{"compound": "cubic RbVBr6", "space_group": "#216", "system": "+4.5% axial strain along [001] at fixed cross-section", "method": "vdW-DF-cx", "energy relative to the unstrained structure [meV/atom]": 3.749, "uniaxial stress (tension positive) [GPa]": 0.784}
{"compound": "orthorhombic U3O8", "space_group": "#65", "system": "+0.75% isotropic strain within the (010) plane", "method": "DFT (PBEsol)", "remark": "doubtful", "density of states within about 0.4 eV of the Fermi energy [states/eV per atom]": 0.916, "spin polarization near the Fermi level [%]": 70.58}